Rb2K2CdP2 in R-3m, rhombohedral, Sr substituting for Rb, 1 in 8 by TM (remark: doubtful: it includes the strain energy of another functional's geometry) → substitution energy -0.38 eV